| Compound | System | Functional | Remark | Result |
|---|---|---|---|---|
| the gas-phase reaction Al(CH3CH(CH2)CH3)F2 → Al(CH3CHCH2)F2 + CH3 | - | a collision-limit estimate on ωB97M-V//PBE0-D3(BJ) with Lindemann falloff | not checked against measurements | common logarithm of an upper bound to k in s⁻¹ at 300 °C, N$_2$ bath gas at 100 Pa -11.6 |
| β-Si3N4(0001) with 6.0 NH2 and 6.0 NH per nm² | band of the antisymmetric C-H stretch of CH3 bonded to Si (4 modes per cell) at the reacting site after the step N-H* + SiMe3(NMe2) → N-SiMe2(NMe2)* + CH4, 1.5 nm² cell | DFT-PBEsol | not checked against measurements; the product may have lower forms; rough, from few k-points | sum of the two in-plane components of the infrared intensity per cell 19 km/mol |
| LiNbO3-type LiTaO$_3$ | W substitutional on Li, in the growth that favours it most, with chemical potentials relative to the elements of 0 eV for W and -2.28 eV for Li | r²SCAN with HSE06 band edges | an unsure finite-size correction; not checked against measurements | defect formation energy ΔH$_D$,q (q = +5, E$_F$ = E$_V$) -15.86 eV; defect formation energy at mid-gap -2.26 eV |
| pair of neutral Sc and Y atoms in vacuum | lowest electronic state found, positive if the Y end is positive | scalar-relativistic r²SCAN | - | dipole moment μ at an interatomic distance of 0.25 Å 2.48 D; dipole moment μ at an interatomic distance of 0.3 Å 1.51 D; dipole moment μ at an interatomic distance of 0.35 Å 3.31 D; dipole moment μ at an interatomic distance of 0.4 Å 2.17 D; dipole moment μ at an interatomic distance of 0.45 Å 1.88 D; dipole moment μ at an interatomic distance of 0.5 Å 1.70 D |